Calculated properties

With B2GP-PLYP-D3(BJ)//ωB97X-D3(BJ), we obtain for the gas-phase dissociation InMe3(PH3) → InMe3 + PH3 (remark: not checked against measurements) a bond dissociation energy at 0 K of 0.36 eV. With PBE0-D3(BJ)//ωB97X-D3(BJ), we obtain for the dissociation of gaseous Co(SiCl₃)(CO)₃ into Co(SiCl₃)(CO)₂ and CO (remark: not checked against measurements; the double hybrid and the other functionals disagree; a ground state's spin is unsure) a bond dissociation energy at 0 K of 1.39 eV. With r²SCAN-D4//ωB97X-D3(BJ), we obtain for cleavage of the TaO₂–Br bond in gas-phase TaO₂Br (remark: not checked against measurements) a bond dissociation energy at 0 K of 3.97 eV. With PBE0-D3(BJ)//ωB97X-D3(BJ), we obtain for the gas-phase dissociation GaH2(OtBu) → GaH(OtBu) + H (remark: not checked against measurements) a bond dissociation energy at 0 K of 3.18 eV.